Calculated properties

rev-vdW-DF2 run on the reaction SiH2I2* → SiH2I* + I* on Si-terminated PtSi(011) (axes b < a < c) precovered with 3.8 CH2CHCH2 per nm², 1.58 nm² cell (remark: the barrier may be too high, as the path starts above the reactants' lowest state) finished: Si-I distance in the transition state (breaking bond) = 2.72 Å, magnitude of the transition state's imaginary frequency (rigid slab) = 212 cm-1, net Bader charge on the adsorbate in the transition state = 0.01 e, zero-point correction to the forward barrier = -0.05 eV